Crystal; System; Functional; Remark; Result
(0001) surface of β-Si3N4 terminated by NH2 (6.0 nm⁻²) and NH (6.0 nm⁻²); "etch step (*N)ZrF3 + HF(g) → *NH + ZrF4(g) (HF breaking the last Zr-N back bond; once the site has reacted with 2 HF; Zr in place of the reacting Si atom; the site also has a dative bond to *NH2), A_cell = 1.50 nm²"; RPBE//r2SCAN+rVV10; not checked against measurements; adsorption energy E_ads before reaction (negative = exothermic) -0.55 eV
uncovered (0001) face of cobalt; "C atom (in CH3; bonded to 3 H, and to 3 Co of the surface) of reacted SiMe3(NHSiMe3) (split into C5H16NSi2 (on Co) and CH3 (on Co)), 0.68 nm⁻² coverage"; RPBE ΔSCF on r2SCAN+rVV10 geometries; "not checked against measurements; other products may be lower"; core-level C 1s binding-energy shift (relative to C bonded to 3 H and Si in gaseous SiMe3(NHSiMe3), after adding the adsorbate-free surface's work function) -0.85 eV